Computed values

## Mg₅Pd₄In₄ (I4/m, #87)
r²SCAN results
average Mg Bader charge: 1.51 e
average Pd Bader charge: -1.90 e
average In Bader charge: 0.01 e

## AgNiCoF₆ (C2/c, #15)
r2SCAN+U results
average Ag Bader charge: 0.92 e
average Ni Bader charge: 1.49 e
average Co Bader charge: 1.93 e
average F Bader charge: -0.72 e

## La₆Ga₂N (C2/m, #12)
r²SCAN results
average La Bader charge: 0.97 e
average Ga Bader charge: -1.83 e
average N Bader charge: -1.81 e

## CsTlTe₂ (I4/mcm, #140)
r2SCAN+rVV10 results
average Cs Bader charge: 0.75 e
average Tl Bader charge: 0.47 e
average Te Bader charge: -0.61 e

## RbAu2P (Cmcm)
r2SCAN+rVV10 results
average Rb Bader charge: 0.81 e
average Au Bader charge: -0.32 e
average P Bader charge: -0.16 e

## Sr2RhIr3Si4 (P-4m2)
r²SCAN results
average Sr Bader charge: 1.38 e
average Rh Bader charge: -0.83 e
average Ir Bader charge: -1.80 e
average Si Bader charge: 0.87 e

## Ca₃P₆O₆N₈ (P-3, #147)
r²SCAN results
average Ca Bader charge: 1.69 e
average P Bader charge: 3.71 e
average O Bader charge: -1.58 e
average N Bader charge: -2.23 e

## KLi₂AcAs₂ (P-3m1, #164)
r2SCAN+rVV10 results
average K Bader charge: 0.73 e
average Li Bader charge: 0.86 e
average Ac Bader charge: 1.78 e
average As Bader charge: -2.11 e

## La₂Pt₂Zn (P4/mbm, #127)
r²SCAN results
average La Bader charge: 1.52 e
average Pt Bader charge: -1.39 e
average Zn Bader charge: -0.25 e

## Sr₃Ca₄Bi₄ (Immm, #71)
r2SCAN+rVV10 results
average Sr Bader charge: 1.33 e
average Ca Bader charge: 1.27 e
average Bi Bader charge: -2.26 e

## Ti3V3Sn2 (Pmm2)
r²SCAN results
average Ti Bader charge: 0.80 e
average V Bader charge: 0.22 e
average Sn Bader charge: -1.54 e

## Na₃YIn₂O₆ (C2/m, #12)
r²SCAN results
average Na Bader charge: 0.87 e
average Y Bader charge: 2.19 e
average In Bader charge: 1.86 e
average O Bader charge: -1.42 e